{"compound": "metal-insulator-metal stack (amorphous Ta2O5, TiN(001) electrodes, O excess of 5.2 atoms/nm²)", "system": "model's only Ta atom bonded to four O in the amorphous Ta2O5 in a stack", "method": "PBEsol on r2SCAN geometries", "remark": "atoms' shifts narrowly missed their lab check; one small model of the interface; the shift's zero is unsure by a few tenths of an eV", "initial-state Ta 4f binding-energy shift (relative to the mean line 3 to 5.5 Å from the metal in the amorphous Ta2O5) [eV]": -0.10}
{"compound": "amorphous HfO2 between TaN(001) electrodes", "system": "model's only Ta atom bonded to five N, two Ta and one O in the electrode in a stack", "method": "PBEsol on r2SCAN geometries", "remark": "atoms' shifts narrowly missed their lab check; one small model of the interface", "initial-state Ta 4f binding-energy shift (relative to the mean line inside the electrode) [eV]": -0.07}